Calculated properties

With rev-vdW-DF2, we obtain for an adlayer of Me-amd on Al-terminated RuAl(100) (1.07 nm² cell, Me-amd: N,N'-dimethylacetamidinate) a work function (3.7 per nm²) of 1.81 eV and a mean Bader charge per adsorbate (3.7 per nm²) of -1.01 e.
Calculations on an O atom (bonded to 1 In and 2 Ga at 1.79 to 2.26 Å) in low-density non-crystalline InGaZnO₄ (mass density 5.24 g/cm³) (melt-quench model no. 3, without defects) with r2SCAN (remark: such values missed their lab check; a learned potential made the glass) yield a quadrupole coupling C_Q of ¹⁷O of -5.41 MHz and a field-gradient asymmetry η of 0.78.
With r2SCAN, we obtain for a Ga atom (bonded to 5 O at 1.82 to 2.10 Å) in a-In–Ga–Zn–O with cation ratio In:Ga:Zn = 2:1:3 (melt-quench model no. 1, without defects) (remark: such values missed their lab check; a learned potential made the glass) a quadrupole coupling C_Q of ⁷¹Ga of 18.6 MHz and a field-gradient asymmetry η of 0.60.
With r2SCAN on r2SCAN+rVV10 geometries, we obtain for a free-standing (110) film of 3 cation layers cut from rock salt (Fm-3m) AlN (bare) (remark: not checked against measurements) an energy of the crystal that it was cut from relative to the bulk wurtzite (P63mc) phase of 331.0 meV per cation.
Calculations on Mo substituting for Si at the (011) twin boundary in C54 TiSi2 (0.88 solute atoms per nm², with a the shortest axis and c the longest) with r2SCAN yield a shortest Mo-Si distance of 2.46 Å, a shortest Mo-Ti distance of 2.55 Å, a Bader charge of the Mo solute of -0.15 e and an expansion normal to the boundary, relative to the clean one of 0.04 Å.
With r2SCAN+rVV10, we obtain for the removal of one surface atom as IrCl3(g) on Ir(111), with a quarter layer of O in fcc hollows (2×2), after adsorbing 15.7 Cl per nm² (A = 1.02 nm² per surface cell) (remark: not checked against measurements; a rebuilt layer, which a real surface needn't reach; an upper bound; r2SCAN+rVV10's magnetism here may be an artefact) a removal energy (at the easiest site found, with any ligands taken from the surface) of 2.83 eV.
Calculations on gaseous GeH2(NH2)2⁺ (doublet, cation of: diaminogermane) with ωB97X-D3(BJ) yield a zero-point energy of 1.842 eV.
With ωB97X-D3(BJ), we obtain for gaseous CO a dipole moment of 0.09 D.
With ωB97X-D3(BJ), we obtain for gaseous SbEt⁻ (doublet, anion of: ethylantimony) a Hirshfeld charge on the Sb atom of -0.66 e, a Hirshfeld charge on the ethyl ligand of -0.34 e, a Hirshfeld spin population on the Sb atom of 0.93 and a Hirshfeld spin population on the ethyl ligand of 0.07.
With HSE06, we obtain for a Ge vacancy near the pseudomorphic Si₀.₇₅Ge₀.₂₅/Si(001) interface (d = 2.1 Å from interface 1 into Si₀.₇₅Ge₀.₂₅, NN: 4 Si) (remark: one site in one model; one charge is only metastable; a nearby site is lower; a lower state of another sort isn't counted; this method missed its lab check) a transition level above valence band of Si0.75Ge0.25 (+2/+1) of -0.19 eV, a transition level below conduction band of Si0.75Ge0.25 (+2/+1) of 1.10 eV, a transition level above valence band of Si (+2/+1) of 0.07 eV, a transition level below conduction band of Si (+2/+1) of 1.06 eV, a transition level above valence band of Si0.75Ge0.25 (+1/0) of -0.15 eV and a transition level below conduction band of Si0.75Ge0.25 (+1/0) of 1.07 eV.
Calculations on the cleavage of the Si–O bond by aqueous HF₂⁻ in the SiF₃-OSi(OH)₂F cluster model of SiO₂ (3 additional explicit H₂O, etchant at 1 mol L⁻¹, associative reaction path) with PBE0-D3(BJ)/SMD//B3LYP-D4 (remark: this method missed its lab check; the change with temperature is unreliable) yield a log10 of the Eyring rate per bond in s⁻¹ (80 °C, 1 mol/L of etchant) of 8.4.
With PBEsol ΔSCF on r2SCAN+rVV10 geometries, we obtain for a surface Mo atom (bonded to 10 Mo, and to Si and C of the adsorbate; 0.1 Å above the adsorbate-free surface's top heavy atom) beside the adsorbed product of the step SiMe3* → SiMe2* + Me* (earlier: SiMe3(NMe2) dissociates at its bond to NMe2) on clean (110) surface of molybdenum (adsorbed at an areal density of 0.89/nm²) (remark: its lab check passed, but had no case like this; the product may have lower forms) a core-level Mo 3d5/2 binding energy (from the Fermi level, calibrated to one measured line) of 227.74 eV and a core-level Mo 3d5/2 binding-energy shift (relative to the substrate's own line) of -0.15 eV.
Calculations on the aqueous cleavage of the Si-Si bond of Si(SiH3)(CH3)(OH)-SiH3 (a cluster model of silicon with carbon) by water (direct mechanism in pure water, no adduct, 3 extra explicit H2O, alternative to the lowest-energy path found) with r2SCAN-D4/SMD//B3LYP-D4 (remark: this method missed its lab check) yield a Gibbs energy barrier at 25 °C (largest rise from the reactants or any minimum reached first) of 107.3 kJ/mol.
With r2SCAN ΔSCF on r2SCAN+rVV10 geometries, we obtain for a surface Si atom (bonded to 3 Si, and to O of the adsorbate; 0.7 Å below the adsorbate-free surface's top heavy atom; one of 2 alike) beside reacted RuO4 (split into Ru (on Si), 2 × OH (with H from the slab, on Si) and 2 × O (on Si)) on Si(111) slab with every first-layer Si singly terminated by H (adsorbed at an areal density of 0.87/nm²) (remark: its lab check passed, but had no case like this; other products may be lower) a core-level Si 2p3/2 binding energy (from the vacuum level of the adsorbate-free surface, calibrated to one measured line) of 104.83 eV, a core-level Si 2p3/2 binding-energy shift (relative to the substrate's own line) of 0.83 eV, an initial-state part of the Si 2p3/2 shift (relative to the substrate's own line) of 0.59 eV and a final-state (screening) part of the Si 2p3/2 shift (relative to the substrate's own line) of 0.24 eV.
Calculations on an O atom (bonded to C, and to Ru of the surface; one of 3 alike) of intact adsorbed tricarbonyl(1,3-cyclohexadiene)ruthenium on clean (0001) surface of ruthenium (adsorbed at an areal density of 0.99/nm²) with PBEsol ΔSCF on r2SCAN+rVV10 geometries (remark: its lab check passed, but had no case like this; at best metastable, as a reacted form is lower) yield a core-level O 1s binding energy (from the Fermi level, calibrated to one measured line) of 531.03 eV.
Calculations on one Zr atom on free-standing monolayer 1H-TaS2 with one S vacancy in the upper face (where it lands from above) with rev-vdW-DF2 (remark: the same calculation in r2SCAN+rVV10 missed its lab check) yield a height above the sheet's mid-plane of 2.23 Å.
With HSE06, we obtain for Bi on Si's site in alpha-quartz SiO2 (P3221) (net spin 0 μB at charge +1 and 1 μB at charge 0) a mass-weighted displacement ΔQ between the charge states (+1/0) of 5.06 amu^½ Å and a largest displacement of an atom between the charge states (+1/0) of 0.53 Å.
With ωB97M-V//ωB97X-D3(BJ), we obtain for the gas-phase dissociative ionization e⁻ + Sn(OtBu)3 → Sn(OtBu)2⁺ + OtBu + 2 e⁻ (remark: not checked against measurements) a thermochemical threshold energy at 0 K of 9.90 eV.
Calculations on formation of cyclo[C(CH₂CH₃)(Si)CHCHCHCH]* and I* from cyclo[C(CH₂CH₃)(SiI)CHCHCHCH]* on the NiSi(111) facet with Ni/Si termination with RPBE//rev-vdW-DF2 (remark: not checked against measurements) yield a reaction energy (each species adsorbed separately) of -0.70 eV.
With HSE06-D3//r2SCAN+rVV10, we obtain for H₂O on the chlorinated monoclinic HfO₂ (1̄11) surface (Cl: 2.3 terminal, 6.9 bridging per nm²) (0.76 intact molecules per nm²) (remark: not checked against measurements) an adsorption energy (negative if bound) of -0.33 eV.
With PBEsol on r2SCAN+rVV10 geometries, we obtain for a free-standing (0001) film of 4 cation layers cut from hexagonal (P-3m1) La2O3 (Miller indices referred to a 3.9 × 3.9 × 6.1 Å cell, 2×2 surface cell, 7 H₂O adsorbed per 53 Å² cell on each surface) (remark: not checked against measurements; the film left that phase as it relaxed, and what it became depends on the search; the phase may yet survive in DFT) an excess energy per surface area (mean of both faces, relative to the crystal and free H2O at 0 K) of -1.433 J/m² and an energy relative to the bulk hexagonal (P-3m1) phase and free H2O at 0 K of -597.3 meV per cation.
With B2GP-PLYP-D3(BJ)//ωB97X-D3(BJ), we obtain for the gas-phase dissociation La(OMe)2 → La(OMe) + OCH3 (remark: not checked against measurements) a bond dissociation energy at 0 K of 4.65 eV.
With CCSD(T)//ωB97X-D3(BJ), we obtain for the dissociation of an isolated SiHF₂ molecule into SiF₂ and H⁻ upon capture of a free electron (remark: not checked against measurements) a thermochemical threshold energy at 0 K of 1.01 eV.
With HSE06 on r2SCAN geometries, we obtain for SiC (No. 186) (4H phase, compressed in the [21̄1̄0] direction, lateral and shear stresses relaxed) (remark: past the first instability in r2SCAN; on a coarse k-mesh that may miss the band edges) a band gap (at r2SCAN's highest stress) of 0.00 eV.